First-principles data

[HISS] a Ge dangling bond (backed by two Ge and one Si) with added OH near the interface of SiO2 on relaxed Si0.25Ge0.75(001), 0.5 Å into the Si0.25Ge0.75 from interface 2 (remark: one site in one model; one charge is only metastable; a lower structure may be missing; the passivant doesn't stay bonded at the defect; the defect moves or rebonds away from this site; its rebonding leaves an atom further out short of a bond; the same calculation in HSE06 missed its lab check): Fermi level position above the Si0.25Ge0.75 VBM where the stable charge state changes between 0 and -2 = 1.32 eV